Simulation summary

Rh(acac)3* → Rh(acac)2* + acac* on Rh(111) (acac: acetylacetonate) was studied in RPBE//rev-vdW-DF2 (remark: only an estimate, as no saddle converged), where its transition-state energy relative to the gas-phase reactant equals 2.39 eV.
a substrate-free ZrO₂ film with a thickness of 8 cation layers, cut parallel to the (101) plane of the polar Pca21 crystal (spontaneous polarization along c, positive termination gains 2 F⁻ and negative termination has 2 O swapped for F, both per 37 Å²) was studied in r2SCAN on r2SCAN+rVV10 geometries (remark: not checked against measurements), where its bulk energy of the parent phase with respect to monoclinic P21/c bulk equals 50.0 meV per cation and its vacuum level of the positively polarized surface relative to the negatively polarized surface equals 1.78 eV.